Si: silicon with 2 Cu and 1 Si added, structure 0094c5 | PBEsol | energy referenced to the starting point 1.46 eV